DFT results

Q: What does r²SCAN+rVV10 give for the (H₃O)₂ZrF₆ (112̄) surface (#15) (F termination above F, H and F, from the bulk band edges)?
A: The VBM depth below vacuum is 9.7 eV.

Task: estimate the DFT (r2SCAN) result for the (110) surface of ZnIn2SnP4 (I-42m) (ending in P over 2 In, from the bulk band edges).
Answer: VBM depth below vacuum 5.3 eV

Task: estimate the DFT (r2SCAN) result for the Ti₂Ru₃As₂ (101̄1) surface (#160) (half a plane of As termination above Ti, from the bulk band edges).
Answer: VBM depth below vacuum 3.7 eV

Q: What does hybrid DFT (HSE06) give for the (010) surface plane of BiMg₂O₂(PO₄) (#63) (2 O termination above P, from the bulk band edges)?
A: The VBM depth below vacuum is 9.1 eV.

Task: estimate the hybrid DFT (HSE06) result for the Cu₂ZnSiSeS₃ (110) surface (#8) (half a plane of Zn termination above Se, from the bulk band edges).
Answer: VBM depth below vacuum 5.5 eV

Task: estimate the DFT (r2SCAN) result for the Ti₂Ni₂GaSb (101) surface (#122) (half a plane of Ni termination above TiSb, Ni and TiGa, from the bulk band edges).
Answer: VBM depth below vacuum 4.5 eV

Q: What does r²SCAN+rVV10 give for the Te₃SeO₈ (001) surface (#2) (O termination above Se, from the bulk band edges)?
A: The VBM depth below vacuum is 6.3 eV.

Task: estimate the hybrid DFT (HSE06) result for the SrLaAgTe₃ (010) surface (#63) (Sr termination above 2 Te, from the bulk band edges).
Answer: VBM depth below vacuum 4.0 eV

Task: estimate the r²SCAN+rVV10 result for the (210) surface of rock-salt CaTe (Fm-3m) (ending in CaTe over CaTe, from the bulk band edges).
Answer: VBM depth below vacuum 4.8 eV

Task: estimate the hybrid DFT (HSE06) result for the Zn₄B₆O₁₃ (110) surface (#217) (half a plane of B termination above 2 O, from the bulk band edges).
Answer: VBM depth below vacuum 8.8 eV

Task: estimate the DFT (r2SCAN) result for the (110) surface plane of iridium tetrafluoride (IrF₄) (#43) (half a plane of F termination above half a plane of F and F, from the bulk band edges).
Answer: VBM depth below vacuum 7.8 eV

Task: estimate the hybrid DFT (HSE06) result for the (001) surface of K2NaFeO3 (Cmme) (ending in half a plane of Na over K, from the bulk band edges).
Answer: VBM depth below vacuum 3.2 eV

Task: estimate the hybrid DFT (HSE06) result for the Zr₂N₂Se (101̄0) surface (#194) (half a plane of Se termination above ZrN, from the bulk band edges).
Answer: VBM depth below vacuum 5.6 eV

Q: What does hybrid DFT (HSE06) give for the Cd₂Ge₂As₃P (111̄) surface (#5) (As termination above Ge, from the bulk band edges)?
A: The VBM depth below vacuum is 5.2 eV.

Q: What does DFT (r2SCAN) give for the Mg₁₄CdZnO₁₆ (001) surface (#47) (Mg₂CdZnO₄ termination above Mg₄O₄, from the bulk band edges)?
A: The VBM depth below vacuum is 3.8 eV.

Task: estimate the r²SCAN+rVV10 result for the (100) surface plane of copper(I) azide (CuN₃) (#141) (N termination above CuN, from the bulk band edges).
Answer: VBM depth below vacuum 5.0 eV

Task: estimate the hybrid DFT (HSE06) result for the (010) surface of RuSbTe (P21) (ending in Sb over Ru, from the bulk band edges).
Answer: VBM depth below vacuum 5.4 eV

Task: estimate the hybrid DFT (HSE06) result for the (101̄) surface plane of HZO (HfZrO₄) (#4) (2 O termination above O, from the bulk band edges).
Answer: VBM depth below vacuum 6.9 eV

Q: What does hybrid DFT (HSE06) give for the MgZn₄Se₅ (101̄0) surface (#156) (Zn₅Se₅ termination above Mg₂Zn₃Se₅, from the bulk band edges)?
A: The VBM depth below vacuum is 6.5 eV.

Task: estimate the hybrid DFT (HSE06) result for the columbite cobalt niobate (100) surface (half a plane of Co termination above O, from the bulk band edges).
Answer: VBM depth below vacuum 5.8 eV

Q: What does hybrid DFT (HSE06) give for the Ni₃GeS₄ (111) surface (#5) (2 Ni termination above Ge, from the bulk band edges)?
A: The VBM depth below vacuum is 5.5 eV.

Task: estimate the r²SCAN+U result for the Cu₃Cr₄(PO₄)₆ (001) surface (#2) (half a plane of O termination above Cr, from the bulk band edges).
Answer: VBM depth below vacuum 6.5 eV

Task: estimate the DFT (r2SCAN) result for the X2 phase yttrium orthosilicate (001) surface (Y termination above O and O, from the bulk band edges).
Answer: VBM depth below vacuum 5.9 eV

Task: estimate the hybrid DFT (HSE06) result for the Ba₃Hf₂TiO₉ (011̄1) surface (#164) (Hf₂TiO₆ termination above Ba₃O₃, from the bulk band edges).
Answer: VBM depth below vacuum 6.9 eV

Task: estimate the hybrid DFT (HSE06) result for the Pr₃SbO₇ (001) surface (#63) (Pr₂O₃ termination above 2 O, from the bulk band edges) (remark: 4f levels left out).
Answer: VBM depth below vacuum 5.1 eV

Q: What does hybrid DFT (HSE06) give for the brownmillerite-type Sr₂In₂O₅ (010) surface (half a plane of O termination above O, from the bulk band edges)?
A: The VBM depth below vacuum is 6.4 eV.

Task: estimate the hybrid DFT (HSE06) result for the Bi₁₄Mo₅O₃₆ (100) surface (#5) (O termination above Bi, from the bulk band edges).
Answer: VBM depth below vacuum 6.9 eV

Task: estimate the hybrid DFT (HSE06) result for the normal spinel magnesium aluminate (100) surface (half a plane of Mg termination above 2 O, from the bulk band edges).
Answer: VBM depth below vacuum 7.5 eV

Task: estimate the hybrid DFT (HSE06) result for the β-K2SO4-type barium orthosilicate (001) surface (Ba termination above 2 O, from the bulk band edges).
Answer: VBM depth below vacuum 5.0 eV

Q: What does hybrid DFT (HSE06) give for the (101) surface of B2AsP (I-42d) (ending in half a plane of B over As, from the bulk band edges)?
A: The VBM depth below vacuum is 5.4 eV.

Task: estimate the r²SCAN+rVV10 result for the (001) surface plane of barium triselenide (BaSe₃) (#113) (2 Se termination above Se, from the bulk band edges).
Answer: VBM depth below vacuum 6.1 eV

Task: estimate the r²SCAN+U result for the (111) surface of Fe3F8·2H2O (P-1) (ending in 2 H over O, half a plane of F and F, from the bulk band edges).
Answer: VBM depth below vacuum 5.6 eV